DFT results

crystal; space group; theory; remark; hole conductivity effective mass (directional harmonic mean) [mₑ]
In5As3S2O; Pmm2; GGA-PBEsol; doubtful: the gap is so narrow that the bands may be inverted; 0.234
YLuSi2O7; C2; HSE; doubtful; 2.458
Cu2CdTiS4; I-42m; N12; doubtful; 1.144
Sr2Sc2O5; C2/m; DFT-LDA; -; 1.413
CaHg3F8; Pm-3m; GGA-PBEsol; doubtful; 2.422
Al6PSb5; Pmm2; r²SCAN; -; 0.285
Ag2ScBO4; I-4; vdW-DF3-opt2; doubtful; 1.911
LiZnPSe4; I-4; EV93; -; 0.870